Computed values

[r²SCAN] GaN, Si dopant on a Ga site complexed with a Ga-site vacancy (SiGa–VGa), charge -2, C1 symmetry, local vibrational mode: the 4th highest of 6 found about its light atoms, in a phonon gap (remark: its lab check passed, but had no case like this; the defect has a further local mode, which wasn't calculated): isotope shift of the harmonic wavenumber (³⁰Si in place of ²⁸Si at the defect's Si) = -3.4 cm-1, isotope shift of the harmonic wavenumber (¹⁵N in place of ¹⁴N at an N 1.69 Å from the defect's Si) = -5.0 cm-1
[r²SCAN] 3C-SiC (space group No. 216), C-on-Si antisite defect complexed with a C-on-Si antisite defect (CSi–CSi), 3C polytype, charge +1, Cs symmetry, local vibrational mode: the 3rd highest of 5, mostly of atoms other than the defect's C and C, in a phonon gap (remark: its lab check passed, but had no case like this): isotope shift of the harmonic wavenumber (¹³C in place of ¹²C at both of the defect's C) = -1.1 cm-1
[r²SCAN] GaAs, O dopant on an As site complexed with a Si dopant on an As site (OAs–SiAs), charge 0, Cs symmetry, local vibrational mode: the 2nd highest of 6: isotope shift of the harmonic wavenumber (³⁰Si in place of ²⁸Si at the defect's Si) = -10.8 cm-1
[r²SCAN] cubic Y₂O₃ (space group No. 206), Al dopant on an Y site complexed with a N dopant on an O site (AlY–NO), charge +3, C1 symmetry, local vibrational mode: the 3rd highest of 6 (remark: its lab check passed, but had no case like this): isotope shift of the harmonic wavenumber (¹⁵N in place of ¹⁴N at the defect's N) = -1.5 cm-1
[r²SCAN] wurtzite ZnO (space group P63mc), N on O's site next to Si on Zn's site, charge +1, Cs symmetry, local vibrational mode: the 4th highest of 10 (remark: its lab check passed, but had no case like this): isotope shift of the harmonic wavenumber (³⁰Si in place of ²⁸Si at the defect's Si) = -2.5 cm-1, isotope shift of the harmonic wavenumber (¹⁵N in place of ¹⁴N at the defect's N) = -2.0 cm-1
[r²SCAN] A-La₂O₃, Hf dopant on a La site complexed with a N dopant on an O site (HfLa–NO), charge +3, at a 4-fold site of O, C1 symmetry, local vibrational mode: the only one found about its light atoms, mainly a stretch of O-N (remark: its lab check passed, but had no case like this): isotope shift of the harmonic wavenumber (¹⁵N in place of ¹⁴N at the defect's N) = -19.4 cm-1, isotope shift of the harmonic wavenumber (¹⁸O in place of ¹⁶O at an O 1.37 Å from the defect's N) = -27.3 cm-1
[r²SCAN] 2H-WS₂, N dopant on a S site complexed with a S-site vacancy (NS–VS), 2H polytype, at the measured lattice, charge +1, C3v symmetry, local vibrational mode: the 2nd highest of 2: isotope shift of the harmonic wavenumber (¹⁵N in place of ¹⁴N at the defect's N) = -12.2 cm-1
[r²SCAN] ZnSe, N dopant on a Se site (NSe), charge -1, Td symmetry, local vibrational mode: the only one, 3-fold degenerate: isotope shift of the harmonic wavenumber (¹⁵N in place of ¹⁴N at the defect's N) = -16.9 cm-1
[r²SCAN] argutite (GeO₂), Al dopant on a Ge site complexed with a N dopant on an O site (AlGe–NO), charge +4, C1 symmetry, local vibrational mode: the 2nd highest of 4 found about its light atoms, an asymmetric O-N-O stretch (remark: its lab check passed, but had no case like this; the defect has a further local mode, which wasn't calculated; further local modes may be missing): isotope shift of the harmonic wavenumber (¹⁵N in place of ¹⁴N at the defect's N) = -25.1 cm-1, isotope shift of the harmonic wavenumber (¹⁸O in place of ¹⁶O at an O 1.27 Å from the defect's N) = -15.8 cm-1
[r²SCAN] m-ZrO₂, Al dopant on a Zr site complexed with a C dopant on an O site (AlZr–CO), charge +1, at a 3-fold site of O, C1 symmetry, local vibrational mode: the only one, an asymmetric O-C-Al stretch (remark: its lab check passed, but had no case like this): isotope shift of the harmonic wavenumber (¹³C in place of ¹²C at the defect's C) = -25.7 cm-1, isotope shift of the harmonic wavenumber (¹⁸O in place of ¹⁶O at an O 1.43 Å from the defect's C) = -9.9 cm-1
[r²SCAN] alpha-Al₂O₃, Si dopant on an Al site complexed with a native O interstitial (Si_Al–Oᵢ), charge -3, C1 symmetry, local vibrational mode: the only one found about its light atoms, mostly of atoms other than the defect's Si and O (remark: its lab check passed, but had no case like this; may depend on the cell's size and k-points): isotope shift of the harmonic wavenumber (¹⁸O in place of ¹⁶O at the defect's O) = -3.7 cm-1, isotope shift of the harmonic wavenumber (¹⁸O in place of ¹⁶O at an O 1.78 Å from the defect's Si) = -25.2 cm-1
[r²SCAN] wurtzite BeO (space group No. 186), B dopant on a Be site complexed with the H interstitial (B_Be–Hᵢ), charge 0, Cs symmetry, local vibrational mode: the 3rd highest of 3, a bend or wag of H across its bond to B: isotope shift of the harmonic wavenumber (D in place of the defect's H) = -454.0 cm-1, harmonic H/D wavenumber ratio (D in place of the defect's H) = 1.372, isotope shift of the harmonic wavenumber (¹⁸O in place of ¹⁶O at an O 1.51 Å from the defect's B) = -2.3 cm-1
[r²SCAN] BN (space group F-43m), Be on B's site next to interstitial H, charge 0, Cs symmetry, local vibrational mode: the highest of 2, mainly a stretch of N-H (remark: rough, as the stretch pulls hard on its neighbours): isotope shift of the harmonic wavenumber (D in place of the defect's H) = -889.5 cm-1, harmonic H/D wavenumber ratio (D in place of the defect's H) = 1.368, isotope shift of the harmonic wavenumber (¹⁵N in place of ¹⁴N at an N 1.02 Å from the defect's H) = -6.5 cm-1
[r²SCAN] GaP, N dopant on a P site complexed with the H interstitial (N_P–Hᵢ), charge 0, C3v symmetry, local vibrational mode: the 4th highest of 4: isotope shift of the harmonic wavenumber (D in place of the defect's H) = -10.0 cm-1, harmonic H/D wavenumber ratio (D in place of the defect's H) = 1.024, isotope shift of the harmonic wavenumber (¹⁵N in place of ¹⁴N at the defect's N) = -9.9 cm-1
[r²SCAN] HfZrO4 (space group Pc), C on O's site next to La on Zr's site, polar orthorhombic phase, Hf and Zr in alternate (001) planes, charge +1, at a 4-fold site of O, C1 symmetry, local vibrational mode: the only one (remark: its lab check passed, but had no case like this; the structure may be metastable in r2SCAN): isotope shift of the harmonic wavenumber (¹³C in place of ¹²C at the defect's C) = -22.1 cm-1